r2SCAN predicts that an O atom (bonded to 3 In and 1 Zn; 3.47 Å from the defect) at an O vacancy (charge 0; the missing O was bonded to 3 In; nearest metals In at 1.8 Å, In at 1.8 Å, In at 3.0 Å, In at 3.2 Å and In at 3.5 Å) in amorphous In-Ga-Zn oxide (In:Ga:Zn = 10:1:1) (remark: such values missed their lab check; a learned potential made the glass) has a ¹⁷O NMR quadrupolar coupling parameter C_Q of 3.09 MHz and an electric-field-gradient (EFG) asymmetry η of 0.12.
ωB97X-D3(BJ) gives gaseous Ge(SiH3)2 (name: bis(silyl)germanium) a germanium–silicon distance (centre to ligand) of 2.412 Å and a θ(Si–Ge–Si) of 86 degrees.
transition-state theory on r2SCAN+rVV10 gives the Mo monomer on Cu(111) with a quarter of the first-layer atoms replaced by Pd (remark: not checked against measurements; the added element's arrangement is assumed; only a scale, as the barrier is under 3 kT) a rate constant k_hop(250 °C) per path, easiest direction of 7.1e+10 s⁻¹ and a rate constant k_hop(400 °C) per path, easiest direction of 1.3e+11 s⁻¹.
HSE06 on r2SCAN geometries predicts that an In atom (bonded to 5 O; 3.14 Å from the defect) at an O vacancy holding two H (charge +2; as one H on metal and a hydroxyl; the missing O was bonded to 3 In; nearest metals In at 1.9 Å, In at 2.1 Å, In at 2.3 Å, In at 3.1 Å and Ga at 3.3 Å) in amorphous In-Ga-Zn oxide (In:Ga:Zn = 2:1:1) (remark: such values missed their lab check, which had only other elements; a learned potential made the glass) has a ¹¹⁵In NQCC (C_Q) of -134 MHz.
ωB97M-V//r2SCAN+rVV10 predicts that the reaction [C2H3O2]* + Ru(EtCp)(NC4H4) → EtCp* + [C2H3O2]Ru(NC4H4) (Ru(EtCp)(NC4H4) = (ethylcyclopentadienyl)(pyrrolyl)ruthenium) at a full inhibitor layer of acetic acid (bound by AcOH + NH2* → C2H3O2* + NH3; 4.3 per nm²), less one molecule per cell, on amorphous Si3N4 with 4.3 NH2 and 4.3 NH per nm² (1.16 nm² cell) (remark: not checked against measurements; from a constrained structure, not a true saddle; its edge-sharing tetrahedra may be unusually reactive; one patch of a glass that a learned potential made; the slab has a lower form) has an apparent activation energy relative to the separated reactants of 4.18 eV and a reaction barrier from the adsorbed state of 5.38 eV.
transition-state theory on r2SCAN+rVV10 gives the reaction C5H13O3Si* + H* → C5H14O3Si at a full inhibitor layer of trimethoxy(propyl)silane (bound by Si(nPr)(OMe)3 + H* → SiC5H13O2* + CH4O; 2.8 per nm²) on a-SiO₂ with a surface OH coverage of 4.1 per nm² (1.45 nm² supercell) (remark: this method missed its lab check on layers' densities and losses; a higher saddle may lie on the way; one patch of a glass that a learned potential made; the slab has a lower form; with estimated vibrations) a forward log10 A (A in s⁻¹, 250 °C) of 12.6 and a log10 of the forward rate constant in s⁻¹ at 250 °C of -22.2.
r2SCAN gives Si dangling bond with two Si and one O back bonds near the Si(001)/HfO₂ interface (0.6 Å into the Si from interface 2, the lower (001) face of Si against HfO2, total charge 0, reaction: Si-H → bare Si + H in a nearby bond) (remark: one path at one site in one model; the same calculation in HSE06 missed its lab check) an E_TS − E_IS of 2.59 eV, a reverse barrier of 0.48 eV and a ΔE_rxn of 2.10 eV.
r2SCAN with a full core hole predicts that an O atom (neighbours Ga at 1.83 Å (which has 4 O), Ga at 1.83 Å (4 O), Ga at 2.02 Å (6 O)) in amorphous Ga2O3 (defect-free, quenched sample 1, 1 eV broadening, energy scale calibrated to ZnO's measured peak) (remark: such values missed their lab check; a learned potential made the glass) has an oxygen K-edge XAS onset (0.25 Mb cross-section threshold) of 532.62 eV, a centroid energy of the O K-edge absorption spectrum between 528 and 548 eV of 538.96 eV, an energy of the 1st of 4 peaks in the oxygen K-edge X-ray absorption spectrum of 534.5 eV, an O K-edge photoabsorption peak location (no. 2 of 4) of 536.8 eV, an energy of the 3rd of 4 peaks in the O K-edge XAS spectrum of 539.5 eV and a position of the 4th of 4 absorption peaks at the O K edge of 545.5 eV.